DFT results

[r2SCAN+rVV10] SnI3 (space group R-3c): plasma frequency ωp along a = 1.73 eV, plasma frequency ωp along b = 1.73 eV, c-axis plasma frequency = 1.64 eV, maximum plasma frequency over all directions = 1.73 eV
[hybrid DFT (HSE06)] CsKIn2Sb8 (space group Pmn21): computed Eg (direct) = 0.75 eV
[DFT (r2SCAN)] MgMo6O12 (space group R-3): K0 = 120 GPa
[DFT (r2SCAN)] CoBeAl3 (space group Cmcm): shear modulus = 92 GPa, Young's modulus E = 221 GPa
[Ziman's formula (on r2SCAN's electron-phonon coupling, with PBEsol's spin-orbit correction)] Hf3B4N (space group R-3m), spin-orbit: if heavy: d ln ρe-ph/dT at T = 300 K (r2SCAN, SOC-corrected where applicable) = 0.464 % per K
[DFT (r2SCAN)] CaCuPt2O6 (space group Cmmm), temperature: 300: relative weight of four-phonon processes in the scattering of heat-conducting phonons at 300 K (r2SCAN Boltzmann transport) = 6.5 %, cutoff MFP giving half of the total lattice thermal conductivity at 300 K by the BTE with the r2SCAN meta-GGA = 127.6 nm
[r2SCAN, from the optical spectrum] CaZrSe2 (space group R-3m): ħω_p (Drude) = 4.30 eV
[r2SCAN+rVV10] SeO2 (space group Pna21), (110) facet: surface energy σ = 0.25 J/m^2
[hybrid DFT (HSE06)] Li3GeSb3Te7 (space group P3m1): computed Eg (direct) = 0.60 eV
[AMSET without the carriers' screening of phonons (r2SCAN's bands fitted to HSE06's, with spin-orbit coupling)] Ag2ZnGeTe4 (space group I-4), temperature: 300, bands: hse06, carriers: electrons, doping: 19: AMSET thermopower at n = 10¹⁹ cm⁻³ and T = 300 K = -218 μV K⁻¹
[r2SCAN, for the best-conducting or the mean polarisation] Li3Ti4O8 (space group P-4m2), wavelength: 555, thickness: 200: energy of the lowest-lying plasmon mode for the most conducting or the mean polarization = 2.09 eV
[DFT (r2SCAN)] MnB4 (space group Pnnm): magnetic moment per atom = 0.00 μB per atom
[Boltzmann equation in PET-MAD, on a structure that the potential relaxed and DFT didn't] MgNiGe2O6 (space group R3), temperature: 300: mean lattice thermal conductivity κL at 300 K (BTE, machine learning potential) = 8.32 W m⁻¹ K⁻¹, largest principal value of the lattice thermal conductivity tensor at 300 K (machine learning interatomic potential, phonon BTE) = 8.81 W m⁻¹ K⁻¹, κL along the lowest-κ direction at 300 K (MLIP, BTE) = 7.34 W m⁻¹ K⁻¹, MLIP-based Boltzmann-transport lattice thermal conductivity anisotropy (highest/lowest direction) at 300 K = 1.20, orientation-averaged phonon thermal conductivity at 300 K excluding phonon-isotope scattering (BTE with MLIP force constants) = 8.42 W m⁻¹ K⁻¹, MLIP-BTE average phonon linewidth normalized by frequency at 300 K = 2.13 %
[r2SCAN with independent particles and HSE06's gap, at long wavelengths] Tl2BeSiS4 (space group C2): Δn(ω→0) in the IPA = 0.077, static refractive index in the independent-particle approximation = 2.38
[DFT (r2SCAN)] Hf8C5 (space group R-3m): K0 = 178 GPa
[linear response in r2SCAN] ordered Ta0.2Nb0.8Cd (space group Amm2): electron-phonon coupling constant = 0.82
[DFT (r2SCAN)] NaB12 (space group Fm-3m), (110) surface: work function = 4.35 eV
[hybrid DFT (HSE06)] CuCdBeAlTe4 (space group I-4): computed Eg (direct) = 2.51 eV
[DFT (r2SCAN)] GdAu3O6 (space group R-3), (4-3-11) facet (remark: may be polar): surface energy σ = 1.14 J/m^2
[DFT (r2SCAN)] Mg3Al4N6 (space group P-3m1): atomic volume = 10.9 Å3/atom
[DFT (r2SCAN)] Ti3TaO8 (space group P-4m2) (remark: the magnetic order is undecided): magnetic moment per atom = 0.03 μB per atom
[DFT (r2SCAN)] Al3Ti4Ta2NbO20 (space group Pnc2): atomic volume = 10.2 Å3/atom
[DFT (r2SCAN)] SnAs2 (space group Pnnm), (021) facet: work function = 4.83 eV
[DFT (r2SCAN)] MgPdSn (space group Pnma): atomic volume = 19.6 Å3/atom